Within optB88-vdW//rev-vdW-DF2, CO₂(a) → CO(a) + O(a) on the Mo(110) surface with a preadsorbed oxygen density of 10.7 atoms/nm² (lateral cell area: 1.12 nm²) (remark: the same calculation in rev-vdW-DF2 missed its lab check on clean surfaces' barriers; the layer has a lower arrangement that the search missed; any barrier to entering the layer is left out) is found to have an E_TS relative to the gas-phase reactant of -0.19 eV. Within optB88-vdW//rev-vdW-DF2, the reaction Ir(EtCp)(cod)* → Ir(cod)* + (EtCp)* on Ir(111) precovered with 3.7 NH per nm² (1.61 nm² cell, cod: 1,5-cyclooctadiene) (remark: the same calculation in rev-vdW-DF2 missed its lab check on clean surfaces' barriers; the search may have missed a lower arrangement of the layer; any barrier to entering the layer is left out; the saddle is mainly another motion than the bond's breaking) is found to have an E_TS relative to the gas-phase reactant of 0.04 eV. Within RPBE//rev-vdW-DF2, SiH₄(a) → SiH₃(a) + H(a) on the Rh(111) surface with a preadsorbed chlorine density of 7.0 atoms/nm² (lateral cell area: 1.01 nm²) is found to have an E_TS relative to the gas-phase reactant of -0.16 eV. the reaction Ru(C2H5)Cp(CO)2* → Ru(CH3CH)Cp(CO)2* + H* on Ru(0001) precovered with 10.1 O per nm² (lateral cell area: 1.59 nm²) was studied in RPBE//rev-vdW-DF2 (remark: the barrier may be too high, as the path starts above the reactants' lowest state), where its E_TS relative to the gas-phase reactant equals 3.05 eV and its change in apparent activation energy relative to the clean surface, both measured from the gas phase equals 2.93 eV.